First-principles data

V_Si on the Si-terminated (001) surface of MnP-type RhSi, ideal bulk truncation, energetically most favorable termination by DFT-r2SCAN (remark: not checked against measurements; this ideal face wouldn't be stable in equilibrium) => Vineyard attempt frequency along [010] 2.3 THz, magnitude of the imaginary phonon frequency at the diffusion saddle point, along [010] 2.3 THz
Si vacancy defect on the CrB-type LuSi(001) surface terminated by both Lu and Si atoms, non-reconstructed surface by DFT-r2SCAN (remark: not checked against measurements; may include the magnetism of the slab's underside; uses lower magnetic states in which it wasn't relaxed; this ideal face wouldn't be stable in equilibrium) => Vineyard attempt frequency along [100] 32 THz, magnitude of the imaginary phonon frequency at the diffusion saddle point, along [100] 2.2 THz
Ta vacancy defect on the CuAl2-type Ta2Si(101) surface terminated by both Si and Ta atoms, ideal bulk truncation, energetically most favorable termination by DFT-r2SCAN (remark: not checked against measurements; a lower path may exist; uses lower magnetic states in which it wasn't relaxed; this ideal face wouldn't be stable in equilibrium) => Vineyard attempt frequency across [-1-11] 19 THz, magnitude of the imaginary mode frequency at the saddle point for the hop across [-1-11] 2.0 THz
Mo vacancy on Mo/Si-terminated A15 Mo3Si(211), ideal bulk truncation, energetically most favorable termination by DFT-r2SCAN (remark: not checked against measurements; a lower path may exist; this ideal face wouldn't be stable in equilibrium) => Vineyard attempt frequency along [01-1] 13 THz, magnitude of the imaginary phonon frequency at the diffusion saddle point, along [01-1] 2.6 THz
Al adatom on Al/Y-terminated D019 Al3Y(0001), non-reconstructed surface by DFT-r2SCAN (remark: not checked against measurements; this ideal face wouldn't be stable in equilibrium) => HTST prefactor 35 THz, modulus of the imaginary vibrational frequency at the saddle point 2.6 THz
silicon adatom on the silicon-terminated (011) face of C54-phase TiSi2, top atoms shifted to the lowest form found in the cut's own cell, with a the shortest axis and c the longest by DFT-r2SCAN (remark: not checked against measurements; its lowest form is Si vacancy plus 2 × Si adatom; a lower path may exist; this form of the face wouldn't be stable in equilibrium) => Vineyard attempt frequency across [-100] 87 THz, magnitude of the imaginary mode frequency at the saddle point for the hop across [-100] 3.8 THz
the Pt vacancy on Pt-terminated I4/mmm Pt2Si(101), ideal cut, lowest-energy termination by DFT-r2SCAN (remark: not checked against measurements; this ideal face wouldn't be stable in equilibrium) => Vineyard attempt frequency along [010] 130 THz, magnitude of the imaginary phonon frequency at the diffusion saddle point, along [010] 0.8 THz
adsorbed atomic Li on Al/Li-terminated Al3Li(111) (L1_2 structure), most stable of the surface-atom displacements tried in the original surface cell by DFT-r2SCAN (remark: not checked against measurements; this form of the face wouldn't be stable in equilibrium) => Vineyard attempt frequency along [10-1] 9.9 THz, magnitude of the imaginary phonon frequency at the diffusion saddle point, along [10-1] 2.2 THz
the Al vacancy on Al-terminated D513 Ni2Al3(0001), ideal cut, lowest-energy termination by DFT-r2SCAN (remark: not checked against measurements; this ideal face wouldn't be stable in equilibrium) => HTST prefactor 200 THz, modulus of the imaginary vibrational frequency at the saddle point 1.4 THz
Si adatom on Si-terminated fluorite CoSi2(311), ideal bulk truncation, energetically most favorable termination by DFT-r2SCAN (remark: not checked against measurements; the vibrations may not be converged with the k-points; this ideal face wouldn't be stable in equilibrium) => Vineyard attempt frequency along [0-11] 6.7 THz
Si vacancy on Ni/Si-terminated fluorite NiSi2(110), non-reconstructed surface by DFT-r2SCAN (remark: not checked against measurements; this ideal face wouldn't be stable in equilibrium) => Vineyard attempt frequency across [-110] 270 THz, magnitude of the imaginary mode frequency at the saddle point for the hop across [-110] 3.7 THz
Nb vacancy on Al-terminated D022 Al3Nb(110), ideal bulk truncation, energetically most favorable termination by DFT-r2SCAN (remark: not checked against measurements; a lower path may exist; may include the magnetism of the slab's underside; uses lower magnetic states in which it wasn't relaxed; an unusually large prefactor, for which the harmonic approximation is untested) => Vineyard attempt frequency across [-110] 2300 THz